DFT results

clean (0001) surface of ruthenium, reaction Hf(NEtMe)4 → Hf(NEtMe)3* + NEtMe* (Hf(NEtMe)4 = tetrakis(ethylmethylamido)hafnium) at a full inhibitor layer of ethanol (bound by EtOH → C2H5O* + ½ H2; 5.7 per nm²), less one molecule per cell,, 1.57 nm² supercell, gas pressure 10 Pa by transition-state theory on rev-vdW-DF2//r2SCAN+rVV10 (remark: not checked against measurements; a product has no bond to the surface, and might desorb; from a constrained structure, not a true saddle; includes a rearrangement of the surface; the inhibitors move aside, over an unknown barrier; the product can fall back, so it assumes a further step that takes 1 s; with estimated vibrations) => log10 of the net rate per site in s⁻¹, ignoring competing reactions (150 °C) -13.2, log10 of the net rate per site in s⁻¹, ignoring competing reactions (250 °C) -12.0, log10 of the net rate per site in s⁻¹, ignoring competing reactions (350 °C) -11.5
low-density amorphous structure of InGaZnO$_{4}$ at 5.53 grams per cubic centimetre, O atom (bonded to 1 In, 1 Ga and 1 Zn; 2.98 Å from the defect) at an O vacancy holding one H (charge -1; as H on metal; the missing O was bonded to 2 In, 1 Ga and 1 Zn; nearest metals Zn at 1.9 Å, Ga at 2.0 Å, In at 2.6 Å, In at 2.8 Å and Ga at 3.2 Å) by LAK on r2SCAN geometries (remark: such values missed their lab check; a learned potential made the glass; metals trap two of the electrons, and in HSE06 such forms are almost never as stable as charge +1) => quadrupole coupling C_Q of ¹⁷O 5.09 MHz
gas-phase reaction Al(dmap)Cl2 → Al(CH3N(CH2)CH3)Cl2 + CH3CHO, dmap: 1-dimethylamino-2-propoxide by r2SCAN+rVV10//PBE0-D3(BJ) (remark: not checked against measurements) => reaction enthalpy at 298 K 275.8 kJ/mol
gas-phase dissociative ionization e⁻ + Ru(acac)(CO)2 → Ru(CO)2⁺ + acac + 2 e⁻, acac: acetylacetonato by r2SCAN-D4//ωB97X-D3(BJ) (remark: not checked against measurements) => thermochemical threshold energy at 0 K 12.04 eV
an adlayer of atomic P on Ni/Si-terminated NiSi(111), 1.16 nm² cell by rev-vdW-DF2 => work function (13.8 per nm²) 4.78 eV, mean Bader charge per adsorbate (13.8 per nm²) -0.33 e, work function (15.5 per nm²) 4.54 eV, mean Bader charge per adsorbate (15.5 per nm²) -0.23 e
indium phosphide, As in an interstitial position ($\mathrm{As_{i}}$) by r2SCAN+rVV10 with HSE06 band edges (remark: a lower state may be missing; a charge may not be stable; an unsure finite-size correction; the guest may have taken a host atom's site) => transition level above valence band (+3/+2) 0.21 eV, transition level below conduction band (+3/+2) 1.21 eV
amorphous multicomponent oxide with In, Ga and Zn cations in a mole ratio of 1:1:4, Ga atom (bonded to 4 O at 1.81 to 1.84 Å), non-defective cell, melt-quench realization 4 by r2SCAN with semicore states (remark: such values missed their lab check; a learned potential made the glass) => quadrupole coupling C_Q of ⁷¹Ga -12.7 MHz
reaction of ScCl$_{3}$ with N$_{2}$H$_{4}$ to form Sc(NH$_{2}$NH)Cl$_{2}$ and HCl in the gas phase by CCSD(T)//ωB97X-D3(BJ) (remark: the same calculation in ωB97M-V missed its lab check on transition metals' reaction enthalpies) => reaction enthalpy at 298 K 15.3 kJ/mol
O loss from CH$_{3}$C(O)$_{2}$CHC(CH$_{3}$)O* to give acac* + O* on Ir(211), acac: acetylacetonate by rev-vdW-DF2 (remark: this method missed its lab check) => activation barrier from the adsorbed reactant 0.28 eV
monoclinic hafnium oxide, vacancy-Nb pair ($\mathrm{V_{O}}$–$\mathrm{Nb_{Hf}}$), at the O site with 4 Hf neighbors (average distance 2.20 Å), spin moment 1 μB in the -2 charge state and 2 μB in the -3 charge state, with the -3 charge state in a metastable structure by r2SCAN (remark: one charge would lose its carrier to a band; from an extrapolated curve; such barriers missed their lab check, and real ones can be far lower) => Marcus capture barrier (electron capture at charge -2) 0.32 eV
a-WO$_{3}$ with 4.1 OH/nm² (W native oxide model), reaction Hf(NO3)4 → Hf(NO3)3* + NO3*, 1.46 nm² supercell, gas pressure 10 Pa by transition-state theory on ωB97M-V//r2SCAN+rVV10 (remark: r2SCAN+rVV10 missed its lab check on sticking probabilities; one patch of a glass that a learned potential made; the saddle covers only part of the step; with estimated vibrations) => log10 of the rate constant of the reaction from the adsorbed state in s⁻¹ (250 °C) 7.3
substitutional P on a threefold-coordinated Si site with three Si neighbors near the HfO$_{2}$/Si(001) interface, depth 0.7 Å in the Si, lower (001) face against HfO$_{2}$, interface 2 by HSE06 (remark: one site in one model; shallow levels aren't counted) => stable charge across the gap of Si 0.00 e
cubic indium oxide, Mg atom occupying an In lattice site ($\mathrm{Mg_{In}}$), In(C2) site, q = -1, without phonon-carrier scattering, n$_{def}$ = 1e20 cm⁻³ by PBEsol (partly with r2SCAN force constants) + T-matrix and Boltzmann transport (remark: the same calculation in r2SCAN missed its lab check on dopants that give free carriers; the defect's scattering is probably a little low) => reduction of the lattice thermal conductivity at 300 K 5.1 %, added thermal resistivity at 300 K 4.2 m K/kW
the aqueous cleavage of the Ga-O bond of Ga(OH)2(H2O)-OIn(OH)2(H2O) (a cluster model of an oxide of In, Ga, Zn or Sn, such as IGZO or ITO) by HCl, 3 further explicit waters, etchant at 1 mol/L, its parts already together, a path on which the metal first binds the new group by ωB97M-V/SMD//B3LYP-D4 (remark: this method missed its lab check; rough, as its top isn't a saddle; the metal has fewer neighbors than in many solids, so may react far more easily than its film; the metal may hold too few waters; ωB97M-V's barriers on metals are below measured ones; forms with a further bridge, which can be much lower, were left out) => Gibbs energy barrier at 25 °C (largest rise from the reactants or any minimum reached first) 33.4 kJ/mol, log10 of the Eyring rate per bond in s⁻¹ (25 °C, 1 mol/L of preassociated etchant) 6.9
ionizing collision of an electron with a free ZnS molecule yielding Zn + S⁺ + 2e by r2SCAN-D4//ωB97X-D3(BJ) (remark: not checked against measurements) => thermochemical threshold energy at 0 K 11.91 eV
monoclinic HZO [Pc], vacancy-Ga pair ($\mathrm{V_{O}}$–$\mathrm{Ga_{Hf}}$), ordered alloy, lowest-energy configuration for each charge state by HSE06 (remark: not checked against measurements) => lowest principal value of the elastic dipole (positive if it expands the crystal) (charge -1, Fermi level at the valence band top) -1.4 eV, middle principal value of the elastic dipole (positive if it expands the crystal) (charge -1, Fermi level at the valence band top) 1.1 eV, highest principal value of the elastic dipole (positive if it expands the crystal) (charge -1, Fermi level at the valence band top) 5.7 eV
reaction Rh(cod)(Cp)* + O* → Rh(cod)* + cyclo[CH(O)CHCHCHCH]* on Rh(111), cod: 1,5-cyclooctadiene by optB88-vdW//rev-vdW-DF2 (remark: the same calculation in rev-vdW-DF2 missed its lab check; only an estimate, as no saddle converged) => activation barrier from the separately adsorbed reactants 0.97 eV
beta-Si3N4 [P63/m], interstitial N, charge -2, spin 1/2, about C1 symmetry, nucleus: N with 3 Si at 1.70 to 1.86 Å, 2.07 Å from the atom with the most spin by r2SCAN on HSE06 geometries (remark: this charge is never the stable one; in a test radical the isotropic part was over 25% off the all-electron value) => isotropic ¹⁴N hyperfine coupling a 21.2 MHz, axial ¹⁴N hyperfine coupling b (A∥ = a + 2b) 19.4 MHz
one Rh atom on free-standing monolayer h-BN with a single B vacancy whose 3 rim atoms are replaced by O by RPBE on r2SCAN+rVV10 geometries (remark: not checked against measurements; a trap on the path costs more to leave) => barrier to pass through the sheet from where it lands 1.04 eV
clean (100) facet of MgO, etch step *OH + *OH → *O + H2O(g) (H2O forming from OH and a neighbouring OH; once the site has reacted with 2 HCl), 1.41 nm² surface cell by r2SCAN+rVV10 (remark: not checked against measurements; a higher saddle may lie on the way; the initial surface may have a lower form; the saddle covers only a later part of the step; the saddle covers only part of the step) => reverse barrier (from the adsorbed products) 0.35 eV
TaNF$_{4}$* on the N-terminated ε-TaN(10-11) surface by r2SCAN+rVV10//rev-vdW-DF2 (remark: the same calculation in rev-vdW-DF2 missed its lab check) => formation energy (against Ta(s), HF(g), NH3(g) and H2(g)) -9.20 eV
splitting of the cyclic adsorbate CH$_{2}$CHCHCHCHCH into adsorbed C$_{6}$H$_{6}$ and one hydrogen adatom on the (0001) face of cobalt by harmonic transition-state theory on rev-vdW-DF2 (remark: this method missed its lab check on barriers) => log10 of the forward rate constant in s⁻¹ (200 °C) 10.5, log10 of the forward rate constant in s⁻¹ (300 °C) 11.0, log10 of the forward rate constant in s⁻¹ (400 °C) 11.4, log10 of the backward rate constant in s⁻¹ (300 °C, per site at unit coverages) 4.0
CuAu-I ordered GaInAs$_{2}$, Ge diffusing interstitially, an ordered alloy, path: the lowest for long-range travel within one plane, charge +2 by HSE06 (remark: not checked against measurements) => migration barrier 1.17 eV
cubic AlIn$_{3}$As$_{4}$ [P-43m], F atom occupying an As lattice site ($\mathrm{F_{As}}$), alloy with an ordered atomic arrangement by HSE06 (remark: spin-orbit coupling matters here, and is left out) => transition level above valence band (+2/0) 0.52 eV, transition level below conduction band (+2/0) 0.52 eV